{"compound": "orthorhombic Ca₂Pt₄Sn₃Zn", "space_group": "#21", "system": "indium-for-tin substitution (In_Sn) (4-fold site), site fraction 1/9", "method": "PBEsol", "remark": "doubtful: the cells may differ in a second way, such as a distortion that only some of them made, so their differences needn't come from the stated change", "volume change per atom [%]": -0.728}
{"compound": "(100)-oriented tetragonal GaHf₂In₄ surface", "space_group": "#127", "system": "film thickness 10.0 Å", "method": "r2SCAN", "specific surface energy [J m-2]": 1.4}